Within SevenNet-l3i5 (machine-learned potential), a neutral aluminum antisite on the indium site (Al_{In}) (site 3 of 4) in In4AlAsP4 in Cm, #8 (30-atom cell, from the pure elements) is found to have an energy of formation of -0.84 eV.
Within GGA-PBE, KMnS2 in C2/c is found to have a frequency of the lowest Γ-point optical mode (negative values denote imaginary frequencies) of 52.39 cm-1.